[r2SCAN] Hf2Ta6N9 (P-6m2): formation energy = -1.28 eV atom⁻¹
[r2SCAN] hexagonal Al8CO4N4 (P63mc, no. 186): formation energy = -1.96 eV atom⁻¹
[PBEsol] WAl2 (I4/mmm): formation energy = 0.06 eV atom⁻¹
[r2SCAN] B13C3N12 (P-3m1): formation energy = -1.15 eV atom⁻¹
[r2SCAN] KInMo3O8 (P63mc): formation energy = -1.86 eV atom⁻¹
[r2SCAN+rVV10] monoclinic CsScTe3 (Cc, no. 9): formation energy = -1.09 eV atom⁻¹
[r2SCAN] orthorhombic BeAl2SiO6 (Pmna, no. 53): formation energy = -3.12 eV atom⁻¹
[r2SCAN+U] monoclinic LiFe2InGa2O8 (P2/m, no. 10): formation energy = -1.86 eV atom⁻¹
[r2SCAN+rVV10] rock-salt barium polonide: formation energy = -1.86 eV atom⁻¹
[r2SCAN] orthorhombic InAlP2 (Pmn21, no. 31): formation energy = -0.55 eV atom⁻¹
[r2SCAN] rhombohedral Pa3AsN4 (R-3m, no. 166): formation energy = -1.91 eV atom⁻¹
[r2SCAN] tetragonal Hf2CuZnGe2 (P42/mmc, no. 131): formation energy = -0.53 eV atom⁻¹